Computed values

1. RbKZnH<sub>4</sub> in Cmcm: DFT-r2SCAN energy spacing of the two uppermost valence bands 0.53 eV
2. YPd<sub>5</sub>Ga<sub>2</sub> in Immm: DFT-r2SCAN electronic DOS at the Fermi energy 0.42 per eV per atom
3. Cs<sub>3</sub>RbAg<sub>2</sub>As<sub>2</sub> in Pm: r²SCAN+rVV10 effective mass of holes in a direction inclined at 5° to [10−1] 1.2 mₑ, effective mass of holes in a direction inclined at 2° to [101] 2.8 mₑ, hole effective mass along the b axis 3.5 mₑ
4. Sr2YRuO6 in Fm-3m: DFT-r2SCAN V<sub>zz</sub> at the Sr nucleus 0.053 ×10²¹ V/m², EFG asymmetry (Sr) 0.00, absolute value of eQV_zz/h at the strontium nucleus 0.392 MHz, highest Sr NQR frequency 0.065 MHz, V<sub>zz</sub> at the Y nucleus -0.177 ×10²¹ V/m², EFG asymmetry (Y) 0.00